Computed values

Calculations on tetragonal As1 Ga3 P2 (100) (No. 119) (3.9 Å thick film) with HSE06@PBE yield an ionization potential of 5.7 eV. With rev-vdW-DF2, we obtain for a sheet of GeBiSbTe4 (R3m) (1 layer) (remark: doubtful) an ionization potential of 5.4 eV. With r2SCAN+D3(BJ), we obtain for a 2D form of β-magnesium chloride (No. 164) (layer count 1) an ionization potential of 8.6 eV. With PBE, we obtain for the (001) surface of perovskite BaZrS3 (Pnma) (3.5 Å film) an ionization potential of 4.5 eV. With SCAN, we obtain for a 2D form of Ge3 Mg1 O4 (remark: doubtful) an ionization potential of 5.6 eV. Experimentally, AlN (P63mc) has an ionisation energy of 9.5 eV (air-exposed epitaxial film, unchanged after sputter and anneal, synchrotron ARUPS). Calculations on the (0001) surface of layered hexagonal AlN (P63/mmc) (12.6 Å film) with PBE yield an ionization potential of 5.3 eV. With PBE+D3(BJ), we obtain for a sheet of BaSnF4 (P4/nmm) (2 layers) an ionization potential of 5.6 eV. Measurements on SiO2 (amorphous) find an ionisation energy of 9.4 eV. Calculations on a (0001)-oriented surface of low quartz (silica) (5.5 Å thick film) with LAK yield an ionization potential of 8.6 eV. With PBE+D3(BJ), we obtain for the (100) surface of SnSiO4 (P21) (13.9 Å film) an ionization potential of 8.1 eV. Calculations on a 2D form of triclinic Br2 Nb1 Se2 (No. 2) (layer count 1) with PBEsol yield an ionization potential of 5.2 eV. With PBE+D3, we obtain for the (110) surface of thortveitite-type Cd2As2O7 (C2/m) (11.1 Å film) an ionization potential of 7.2 eV. With PBE, we obtain for monoclinic Ge1 N2 O1 Si1 (100) (No. 4) (9.7 Å thick film) an ionization potential of 6.7 eV. Calculations on a 2D form of orthorhombic S3 Sb4 Se3 (No. 26) (layer count 1) with HSE06@PBE (remark: doubtful) yield an ionization potential of 5.8 eV. Calculations on the (100) surface of CdSn2O3 (C2/m) (13.7 Å film) with PBE yield an ionization potential of 4.2 eV. Calculations on monoclinic Ge5 S1 Se2 Te2 (010) (No. 8) (6.0 Å thick film) with HSE06 (remark: doubtful: the cell's symmetry or starting geometry may have kept it from a lower structure) yield an ionization potential of 5.0 eV. Calculations on monoclinic magnesium metagermanate (100) (No. 12) (10.7 Å thick film) with LDA yield an ionization potential of 6.7 eV.